{"formula": "Fe4Ir2GaSi", "sg": "P-4m2", "xc": "DFT (r2SCAN)", "first-neighbor distance r(Fe–Ir) [Å]": 2.50, "first-neighbor distance r(Ir–Si) [Å]": 2.50, "Fe–Fe nearest-neighbor distance [Å]": 2.52, "first-neighbor distance r(Fe–Ga) [Å]": 2.55}
{"formula": "Ti4Ta2Nb2W", "sg": "P-1, no. 2", "xc": "DFT (r2SCAN)", "bulk modulus [GPa]": 157}
{"formula": "TlAg2IF2", "sg": "P21/m, no. 11", "xc": "DFT (r2SCAN)", "main component V_zz of the EFG tensor at Tl [×10²¹ V/m²]": -19.5, "Tl quadrupolar asymmetry parameter η_Q": 0.09, "main component V_zz of the EFG tensor at I [×10²¹ V/m²]": -24.0, "I quadrupolar asymmetry parameter η_Q": 0.22, "magnitude of C_Q(I) [MHz]": 399, "highest nuclear quadrupole resonance frequency of iodine [MHz]": 119}
{"formula": "Ta2RuPd", "sg": "P4/mmm, no. 123", "xc": "DFT (r2SCAN)", "ħω_p (intraband, unscreened) [eV]": 5.25, "lowest bare plasma energy over all polarisations [eV]": 3.30, "lowest plasmon energy ħω_pl [eV]": 13.72, "solar absorptivity of the opaque material [%]": 37, "VLT (10 nm film) [%]": 16, "energy width ΔE of the hyperbolic window [eV]": 0.00}
{"formula": "La2Pt3AuGa4", "sg": "P-4m2, no. 115", "xc": "DFT (r2SCAN)", "G-modulus [GPa]": 18.7, "Young's modulus [GPa]": 53.3, "Poisson's ratio": 0.43, "density [g/cm3]": 11.2, "K [GPa]": 120, "Ranganathan–Ostoja-Starzewski anisotropy index": 6.1}
{"formula": "Cu2Ge", "sg": "P4/nmm, no. 129", "xc": "DFT (r2SCAN)", "real relative permittivity (n² − k²) at 633 nm": -12, "imaginary relative permittivity (2nk) at 633 nm": 6.7}
{"formula": "La5RhIn2", "sg": "Pbam, no. 55", "xc": "DFT (r2SCAN)", "La 5d electron count per atom (filled states)": 2.1, "lanthanum 5d band centre (filled states only, Fermi level at zero) [eV]": -1.41, "La 4f electron count per atom (filled states)": 0.1, "lanthanum 4f band centre (filled states only, Fermi level at zero) [eV]": -1.33, "Rh 4d electron count per atom (filled states)": 8.3, "rhodium 4d band centre (filled states only, Fermi level at zero) [eV]": -2.80}
{"formula": "ZrTaW4", "sg": "F-43m", "xc": "DFT (r2SCAN)", "G-modulus [GPa]": 102, "Young's modulus [GPa]": 270, "Poisson's ratio": 0.32, "density [g/cm3]": 15.6, "K [GPa]": 248, "Ranganathan–Ostoja-Starzewski anisotropy index": 0.10}
{"formula": "CrNi6Ga", "sg": "P4/mmm, no. 123", "xc": "DFT (r2SCAN)", "ħω_p (intraband, unscreened) [eV]": 3.33, "lowest bare plasma energy over all polarisations [eV]": 2.98, "lowest plasmon energy ħω_pl [eV]": 13.02, "plasmonic figure of merit −ε′/ε″ at 633 nm": 0.45, "solar absorptivity of the opaque material [%]": 32, "VLT (10 nm film) [%]": 16}
{"formula": "lanthanum fluorocarbonate", "sg": "P-62m, no. 189", "lab value": "La(CO3)F (bastnäsite): bulk modulus 105 GPa (single crystal, 298 K, third-order Birch-Murnaghan fit to 11.3 GPa, single-crystal X-ray diffraction)", "xc": "DFT (r2SCAN)", "slope of E_g versus pressure [meV/GPa]": 65.9, "theoretical volumetric deformation potential of the energy gap [eV]": -7.40, "theoretical direct-gap volume deformation potential a_V [eV]": -7.61, "K [GPa]": 112}
{"formula": "Gd4CCl6", "sg": "Pbam, no. 55", "xc": "hybrid DFT (HSE06)", "theoretical E_g [eV]": 0.00}
{"formula": "CsK4Pu3O12", "sg": "C2/m", "xc": "r2SCAN+U", "Pu 5f electron count per atom (filled states)": 4.8, "plutonium 5f band centre (filled states only, valence band top at zero) [eV]": -2.28, "O 2p electron count per atom (filled states)": 4.6, "oxygen 2p band centre (filled states only, valence band top at zero) [eV]": -2.64}